According to hybrid DFT (HSE06), the (100) Al$_{2}$Cu$_{2}$Ca surface [P4/nmm] (t$_{film}$ = 6.2 Å) (remark: doubtful: it includes the strain energy of another functional's geometry) has a γ$_{surf}$ of 1.09 J/m2.
At the r2SCAN+SOC level, the (100) TaTiSi surface [P4/nmm] (t$_{film}$ = 10.7 Å) (remark: doubtful: it includes the strain energy of another functional's geometry) shows a γ$_{surf}$ of 2.50 J/m2.
According to hybrid DFT (HSE06), the (110) MoW$_{2}$Nb surface [Fm$\bar{3}$m] (t$_{film}$ = 4.5 Å) (remark: doubtful: it includes the strain energy of another functional's geometry) has a γ$_{surf}$ of 3.21 J/m2.
At the vdW-DF3-opt2 level, the (110) Zn$_{2}$Ni$_{3}$La surface [Cmcm] (t$_{film}$ = 12.2 Å) (remark: doubtful: it includes the strain energy of another functional's geometry) shows a γ$_{surf}$ of 1.46 J/m2.
At the DFT-PBEsol level, the (110) RhWV$_{2}$ surface [P4/mmm] (t$_{film}$ = 6.4 Å) shows a γ$_{surf}$ of 2.88 J/m2.
At the rVV10 level, the (100) Zn$_{2}$IrTi surface [P2$_{1}$/m] (t$_{film}$ = 9.9 Å) (remark: doubtful: it includes the strain energy of another functional's geometry) shows a γ$_{surf}$ of 1.40 J/m2.
According to PET-OMAD-S (machine-learned potential), the (001) IrTa surface [Pmma] (t$_{film}$ = 9.6 Å) has a γ$_{surf}$ of 2.56 J/m2.
According to PET-MAD-S 1.6 (machine-learned potential), the (101) surface of Ru2ZnAl3 [P4/mmm] (11.7 Å film) has a γ$_{surf}$ of 2.47 J/m2.
At the DFT (r2SCAN) level, the (001) Zn$_{2}$Au$_{5}$ surface [C2/c] (t$_{film}$ = 11.0 Å) shows a γ$_{surf}$ of 0.90 J/m2.
At the optB88-vdW level, the (100) surface of TiTaCu [P4/nmm] (8.0 Å film) (remark: doubtful: it includes the strain energy of another functional's geometry) shows a γ$_{surf}$ of 2.31 J/m2.
At the hybrid DFT (HSE06) level, the (100) surface of GaAl4N2P3 [I-4m2] (5.4 Å film) (remark: doubtful: it includes the strain energy of another functional's geometry) shows a γ$_{surf}$ of 1.07 J/m2.
According to PET-MAD-S 1.6 (machine-learned potential), the (001) PaCs$_{2}$F$_{7}$ surface [C2/c] (t$_{film}$ = 10.4 Å) has a γ$_{surf}$ of 0.21 J/m2.
At the DFT (r2SCAN) level, the (110) ordered In$_{0.6}$Ga$_{0.4}$Te surface [I4/mmm] (t$_{film}$ = 9.1 Å) shows a γ$_{surf}$ of 0.24 J/m2.
At the DFT (r2SCAN) level, the (0001) Pt$_{4}$Rh surface [R$\bar{3}$m] (t$_{film}$ = 11.2 Å) shows a γ$_{surf}$ of 1.57 J/m2.
At the rev-vdW-DF2 level, the (11$\bar{2}$0) YLiPo$_{2}$ surface [R$\bar{3}$m] (t$_{film}$ = 13.1 Å) (remark: doubtful: it includes the strain energy of another functional's geometry) shows a γ$_{surf}$ of 0.65 J/m2.
According to DFT-PBEsol, the (100) Ir$_{2}$SrSi$_{2}$ surface [P4/nmm] (t$_{film}$ = 6.2 Å) has a γ$_{surf}$ of 1.46 J/m2.
According to hybrid DFT (HSE06), the (110) FeCo surface [Pm$\bar{3}$m] (t$_{film}$ = 7.9 Å) (remark: doubtful: it includes the strain energy of another functional's geometry) has a γ$_{surf}$ of 2.69 J/m2.
At the PET-OMAD-S (machine-learned potential) level, the (100) surface of Hf2Nb3C2N3 [C2/m] (9.2 Å film) shows a γ$_{surf}$ of 3.79 J/m2.
At the DFT (LDA) level, the (101) RhBaB surface [P4/nmm] (t$_{film}$ = 10.8 Å) (remark: doubtful: it includes the strain energy of another functional's geometry) shows a γ$_{surf}$ of 0.99 J/m2.
According to optB88-vdW, the (001) RuYO$_{4}$ surface [P2$_{1}$/c] (t$_{film}$ = 7.2 Å) (remark: doubtful: it includes the strain energy of another functional's geometry) has a γ$_{surf}$ of 1.38 J/m2.
At the hybrid DFT (HSE06) level, the (010) Bi$_{3}$ScO$_{6}$ surface [P2$_{1}$/c] (t$_{film}$ = 6.2 Å) shows a γ$_{surf}$ of 0.43 J/m2.
At the DFT (r2SCAN) level, the (10$\bar{1}$0) Al$_{3}$RhLa$_{3}$Ge$_{2}$ surface [P$\bar{6}$2m] (t$_{film}$ = 6.2 Å) shows a γ$_{surf}$ of 1.03 J/m2.
According to DFT (r2SCAN), the (100) Sn$_{2}$Cu$_{2}$La$_{3}$ surface [Immm] (t$_{film}$ = 8.8 Å) has a γ$_{surf}$ of 1.07 J/m2.
At the DFT (LDA) level, the (100) HfAsP surface [P4/nmm] (t$_{film}$ = 14.3 Å) (remark: doubtful: it includes the strain energy of another functional's geometry) shows a γ$_{surf}$ of 1.69 J/m2.
At the mBEEF level, the (100) PbMgS$_{2}$ surface [C2/m] (t$_{film}$ = 22.5 Å) (remark: doubtful: it includes the strain energy of another functional's geometry) shows a γ$_{surf}$ of 0.12 J/m2.
According to SevenNet-l3i5 (machine-learned potential), the (100) Ru$_{2}$CaGeAs surface [I4mm] (t$_{film}$ = 4.2 Å) has a γ$_{surf}$ of 1.40 J/m2.
At the DFT (r2SCAN) level, the (001) AuTiHfN surface [Cmcm] (t$_{film}$ = 8.6 Å) shows a γ$_{surf}$ of 1.87 J/m2.
According to LAK, the (001) ordered Ga$_{0.2}$Al$_{0.8}$N surface [Immm] (t$_{film}$ = 7.2 Å) (remark: doubtful: it includes the strain energy of another functional's geometry) has a γ$_{surf}$ of 3.39 J/m2.
At the DFT (r2SCAN) level, the (11$\bar{2}$0) MnTlAsI$_{6}$ surface [P312] (t$_{film}$ = 11.0 Å) (remark: doubtful: it includes the strain energy of another functional's geometry) shows a γ$_{surf}$ of 0.12 J/m2.
At the DFT (r2SCAN) level, the (110) surface of Fr4HfTe4 [I-42m] (10.9 Å film) shows a γ$_{surf}$ of 0.19 J/m2.
At the SOGGA level, the (110) MoW$_{2}$Ta surface [Fm$\bar{3}$m] (t$_{film}$ = 6.7 Å) (remark: doubtful: it includes the strain energy of another functional's geometry) shows a γ$_{surf}$ of 3.62 J/m2.
According to DFT (r2SCAN), the (001) CoFe$_{6}$ surface [I4/mmm] (t$_{film}$ = 9.8 Å) has a γ$_{surf}$ of 2.43 J/m2.